When Tl2TeI6 [Fm-3m] is calculated with vdW-DF, the average electron effective mass is 0.26 m_0.
When cupric oxide (CuO) [P42/mmc] (+1.5% uniaxial strain along [001], other dimensions held) is calculated with DFT-PBE, the calculated band gap is 0.00 eV.
When Hg2ZnTe3 [C2] (+1% uniaxial strain along [100]) is calculated with PET-OMat-S+D3(BJ) (machine-learned potential), the strain-induced change in total energy is 0.393 meV per atom and the uniaxial stress σ (positive in tension) is 0.442 GPa.
We ran DFT-PBE on a nanosheet of ordered In0.5Ga0.5Se (on the lattice of InGaS2) (remark: doubtful) and found that its electron affinity χ is 3.74 eV.
We ran DFT-PBE on MnFePd6 [Fm-3m] and found that its density is 10.45 g/cm3, its mean nearest-neighbor separation is 2.761 Å, its lattice parameter a is 7.809 Å and its mean bond length between the Pd site and its 12 nearest neighbours is 2.761 Å.
We ran PBE+D3(BJ) on AuAlCl4 [C2/m] (at 2 GPa) and found that its mean atomic volume is 21.0 A^3/atom.
When Mo2S3Se [P21/m] (+1% uniaxial strain along [010]) is calculated with GFN1-xTB (tight binding) (remark: doubtful: it relaxed to a cell whose proportions differ from the given one's by over 8%), the mean atomic volume is 18.6 A^3/atom.
When HgMg3S2Se2 [P3m1] (-2% biaxial strain in the (11-20) plane) is calculated with TPSS, the mean atomic volume is 25.4 A^3/atom.
We ran SevenNet-0+D3(BJ) (machine-learned potential) on orthorhombic magnesium silicon nitride and found that its formation energy is -1.35 eV atom⁻¹.
When BaMn2As2 [I4/mmm] is calculated with DFT-PBEsol, the mean atomic volume is 20.9 A^3/atom.
When Li2Fe2PAs [P4mm] (spins alternating (100) planes) is calculated with DFT-PBE, the mean atomic volume is 14.0 A^3/atom.
When RbSr3AsSe2 [P4/mmm] (-3% biaxial strain in the (001) plane, other dimensions held) is calculated with DFT-PBEsol, the electronic DOS in a window of about ±0.2 eV centered on the Fermi energy is 0.242 states/eV per atom, the strain-induced change in total energy is 18.62 meV per atom and the mean in-plane stress (negative in compression) is -2.802 GPa.
When ordered Cd0.5Zn0.5S [P3m1] (+1% uniaxial strain along [0001]) is calculated with DFT-PBEsol, the mean transverse normal strain is -0.310 %.
When ordered In0.25Ga0.75S [P3m1] is calculated with PBE+D3(BJ), the mean atomic volume is 22.7 A^3/atom.
When Fe7Ni [C2/m] is calculated with EAM (force field) (remark: without LO-TO splitting), the highest Γ-point phonon frequency is 369 cm-1.
When cubic rhenium trioxide (+1% biaxial strain in the (110) plane) is calculated with DFT-PBEsol, the wavenumber of the lowest-lying optical phonon at the Brillouin zone centre (negative if imaginary) is 344.4 cm-1.